Compound & Space group & System & Theory & Remark & Result \\
\hline
the gas-phase dissociative electron attachment e⁻ + C3F3 → CFCCF + F⁻ & - & parent molecule: trifluoropropargyl radical & ωB97M-V//ωB97X-D3(BJ) & not checked against measurements; a ground state's spin is unsure & thermochemical threshold energy at 0 K 1.29 eV \\
the gas-phase reaction Si2Cl6 → SiCl2SiCl3 + Cl & - & - & PBE0-D3(BJ) & not checked against measurements & reaction enthalpy at 298 K 436.8 kJ/mol; reaction entropy at 298 K and 1 bar 158 J/(mol K) \\
hexagonal SiC & #186 & 1/3[-1100](0001) slip, 4H polytype, in the glide set, under 2% compressive biaxial strain in the plane & r2SCAN & not checked against measurements & unstable stacking fault energy (relaxed only along the normal) 3464 mJ/m²; fraction of the slip at the energy's maximum (relaxed only along the normal) 0.5; greatest restoring stress (relaxed only along the normal) 63.17 GPa; fault energy after the whole slip (relaxed only along the normal) 17.6 mJ/m² \\
Si–O bond scission by aqueous HF in the presence of H$_3$O⁺ for the SiH$_3$–OSiH$_3$ cluster model of hydrogen silsesquioxane (HSQ) & - & 3 further explicit waters, etchant at 1 mol/L, its parts already together, associative path & LC-ωPBE-D3(BJ)/SMD//B3LYP-D4 & this method missed its lab check; no saddle was found, so a constrained structure stands in for it & Gibbs energy of the third transition state relative to the separated reactants (Si-O breaks, 25 °C) 33.3 kJ/mol \\
reaction Ru(CH2CHCH2)2(cod)(g) + 28 N2O(g) → Ru(s) + 14 CO2(g) + 11 H2(g) + 28 N2(g) & - & cod: 1,5-cyclooctadiene & ωB97M(2) with measured sublimation enthalpies & the same calculation in ωB97M-V missed its lab check & reaction enthalpy at 298 K -82.59 eV \\
second intermediate in the aqueous cleavage of the Si-O bond of Si(OH)3-OGa(OH)2(H2O) (a cluster model of a silicate of Ga) by water (helped by H3PO4) & - & 3 further explicit waters, etchant at 1 mol/L, associative path; at this point: adduct & B3LYP-D4/C-PCM & - & Si-O distance (bond to the leaving group) 1.728 Å \\
gas-phase WO$_2$Cl$_2$···AlI$_3$ adduct formed prior to ligand exchange to WO$_2$ClI and AlClI$_2$ & - & singlet & ωB97X-D3(BJ) & - & W-Cl distance (bond that the reaction breaks) 2.26 Å; W-Cl Mayer bond order (bond that the reaction breaks) 1.13; Al-I distance (bond that the reaction breaks) 2.62 Å; Al-I Mayer bond order (bond that the reaction breaks) 0.63; W-I distance (bond that the reaction forms) 2.81 Å; W-I Mayer bond order (bond that the reaction forms) 0.68 \\
electron-impact ion-pair formation from gas-phase BCl$_3$(PH$_3$) producing BCl$_3$⁻ and PH$_3$⁺ & - & - & r2SCAN-D4//ωB97X-D3(BJ) & not checked against measurements & thermochemical threshold energy at 0 K 9.26 eV \\
bare AlAs(001)-c(4×4) (β structure) & - & reaction 2 As (top layer) → As2(g) + a dimer vacancy (desorption of a group V dimer) at the two atoms of one dimer (bare As and bare As), the dimer is the middle one of its block, 1.28 nm² cell & r2SCAN+rVV10 & not checked against measurements; for the first to leave a perfect terrace & reaction energy (to the separated products) 4.51 eV \\
[Ru(H$_2$O)$_6$]³⁺(aq) + CN⁻(aq) ⇌ [Ru(CN)(H$_2$O)$_5$]²⁺(aq) + H$_2$O & - & ligand, in any protonation state: cyanide & LC-ωPBE-D3(BJ)/SMD//B3LYP-D4 with no outer waters & the same calculation in ωB97M-V/SMD missed its lab check; the method's mean absolute error on like measurements is 8.8 log units & log10 of the binding constant at 25 °C 29.1 \\
cubic TiC & #225 & interstitial ruthenium diffusion & r2SCAN & - & Bader charge of Ru (at the transition state) 0.18 e; magnetic moment of Ru (at the transition state) 0.0 μB; relaxation volume (at the transition state) 25.1 Å³; shortest Ru-C distance (at the transition state) 1.82 Å; shortest Ru-Ti distance (at the transition state) 2.10 Å \\
amorphous In-Ga oxide (In:Ga = 1:1) & - & O atom (neighbours Ga at 1.86 Å (which has 4 O), In at 2.11 Å (5 O), In at 2.17 Å (5 O)), defect-free, quenched sample 2, 1 eV broadening, energy scale calibrated to ZnO's measured peak & r2SCAN with half a core hole & such values missed their lab check; a learned potential made the glass & onset of the O K-edge absorption (where the cross-section reaches 0.25 Mb) 531.67 eV; centroid of the O K-edge absorption (over 528 to 548 eV) 538.51 eV; peak energy of the O K-edge absorption (1st of 3 peaks) 533.7 eV; peak energy of the O K-edge absorption (2nd of 3 peaks) 538.1 eV; peak energy of the O K-edge absorption (3rd of 3 peaks) 544.6 eV \\
low-density amorphous InGaZnO$_4$ (4.75 g/cm³) & - & O atom (bonded to 2 In and 1 Zn; 3.52 Å from the defect) at an O vacancy holding one H (charge -1; as H on metal; the missing O was bonded to 1 In, 1 Ga and 1 Zn; nearest metals In at 1.7 Å, Zn at 1.8 Å, Ga at 2.3 Å, In at 3.7 Å and In at 4.2 Å) & r2SCAN & not checked against measurements; a learned potential made the glass; metals trap two of the electrons, and in HSE06 such forms are almost never as stable as charge +1; without the cell's charged background, about 0.2 eV higher per unit of positive charge; with the core hole its sign may differ & initial-state O 1s binding-energy shift (relative to its element's mean in the defect-free film) -0.52 eV; initial-state O 1s binding-energy shift (relative to the same atom without the defect) 0.14 eV \\
gaseous Sc(NH2) & - & name: amidoscandium & B2GP-PLYP-D3(BJ)//ωB97X-D3(BJ) & spin-contaminated & electronic energy of the triplet relative to the singlet 0.36 eV \\
orthorhombic TiPtSi & #62 & r2SCAN structure, axes b < a < c & PBEsol + Boltzmann transport with a constant relaxation time & the same calculation in r2SCAN missed its lab check on Hall coefficients for a constant mean free path; a component's sign depends on the scattering that is assumed & ordinary weak-field Hall coefficient at 295 K (negative if electron-like) (field along a) -23.9 ×10⁻¹⁰ m³/C; ordinary weak-field Hall coefficient at 295 K (negative if electron-like) (field along b) 47.0 ×10⁻¹⁰ m³/C; ordinary weak-field Hall coefficient at 295 K (negative if electron-like) (field along c) 0.849 ×10⁻¹⁰ m³/C; ordinary weak-field Hall coefficient at 295 K (negative if electron-like) (averaged over directions) 7.97 ×10⁻¹⁰ m³/C \\
amorphous TiO$_2$ with 4.1×10¹⁴ OH/cm² & - & reaction [C5H7O2]* + MoO2Cl2 → Cl* + [C5H7O2]MoO2Cl* at a full inhibitor layer of acetylacetone (enol) (bound by Hacac + OH* → C5H7O2* + H2O; 2.0 per nm²), less one molecule per cell,, 1.46 nm² cell, gas at 10 Pa & transition-state theory on HSE06-D3(BJ)//r2SCAN+rVV10 & not checked against measurements; one patch of a glass that a learned potential made; with estimated vibrations & log10 of the rate constant of the reaction from the adsorbed state in s⁻¹ (400 °C) 4.9 \\
butanal adsorbed on amorphous Si2N2O with 1.7 NH2, 3.4 OH and 3.4 NH per nm² & - & coverage 0.85 per nm², intact & HSE06-D3//r2SCAN+rVV10 & not checked against measurements; one small patch, and a learned potential made the glass; the surface is metastable, as it has a lower form & adsorption energy (negative if bound) -1.39 eV \\
α-quartz SiO2 & P3221 & interstitial Fe, charge +2, spin 2, about C1 symmetry, nucleus: O with 2 Si at 1.66 to 1.67 Å and 1 Fe at 2.25 Å, 2.25 Å from the atom with the most spin & HSE06 & - & isotropic ¹⁷O hyperfine coupling a -8.01 MHz; axial ¹⁷O hyperfine coupling b (A∥ = a + 2b) -1.88 MHz; net spin on the atom (in its Voronoi cell) 0.038 electrons; net s spin on the atom (in its PAW sphere) 0.004 electrons; net p spin on the atom (in its PAW sphere) 0.025 electrons \\
gas-phase reaction Se(NEt2)2 + NH3 → Se(NH2)(NEt2) + HNEt2 & - & - & transition-state theory on r2SCAN-D4//ωB97M-V & not checked against measurements; the barrier from the reactants' complex may be much higher & log10 of the rate per molecule in s⁻¹ under 100 Pa of the co-reactant (200 °C) -11.2; log10 of the rate per molecule in s⁻¹ under 100 Pa of the co-reactant (300 °C) -8.9; log10 of the rate per molecule in s⁻¹ under 100 Pa of the co-reactant (400 °C) -7.3 \\
diamond cubic Si & Fd-3m & Se on Si's site next to interstitial F, charge +1, C1 symmetry, atom: the defect's F, with 1 Si as neighbours & r2SCAN & - & single-atom (Einstein) wavenumber (stiffest axis, with all other atoms held) 667 cm-1; single-atom (Einstein) wavenumber (middle axis, with all other atoms held) 129 cm-1; single-atom (Einstein) wavenumber (softest axis, with all other atoms held) 102 cm-1 \\
H$_3$PO$_4$ + Mo(O)$_2$(OH)(OMo(O)$_2$(OH)) → P(O)(OH)$_2$(OMo(O)$_2$(OH)) + Mo(O)$_2$(OH)$_2$ (in aqueous solution) & - & undissociated molecules at 1 mol/L in pure water, no explicit solvent & DLPNO-CCSD(T)/CBS//B3LYP-D4 plus ωB97M-V/SMD solvation & checked against only a few measurements & Gibbs energy of reaction at 25 °C 18.6 kJ/mol \\
adsorbed CH$_4$ on a bare monoclinic ZrO$_2$ (-111) surface & - & coverage 0.75 per nm², intact & RPBE-D3//r2SCAN+rVV10 & - & adsorption energy (negative if bound) -0.22 eV \\
an isolated pair of neutral Si and Re atoms & - & lowest electronic state found, spin-unrestricted & scalar-relativistic r2SCAN & - & net number of unpaired spins (2 Å apart) 3 \\
PF$_3$ adsorbed on the Rh(211) surface & - & - & r2SCAN+rVV10//rev-vdW-DF2 & the same calculation in rev-vdW-DF2 missed its lab check on binding energies; the slab's lower magnetic state isn't used & harmonic free energy of adsorption at 10 Pa (200 °C) -1.01 eV; harmonic free energy of adsorption at 10 Pa (300 °C) -0.76 eV; harmonic free energy of adsorption at 10 Pa (400 °C) -0.52 eV \\